DFT results

Compound; Space group; Method; Calculated band gap [eV]
Pb7S2Se3Te2; R3m; LDA; 0.53
YAuSO; Cm; LDA (VWN); 1.33